formula  system  method  remark  defect level (+2/0) above EV of a-Al2O3 [eV]
O vacancy in the vicinity of the a-SiO2/a-Al2O3 interface  z = 5.2 Å into amorphous Al2O3, with z = 0 at interface 1  TASK  one site in one model; includes a wider rearrangement of the stack; the carrier is trapped on other atoms nearby; a lower structure may be missing; the same calculation in HSE06 missed its lab check  4.00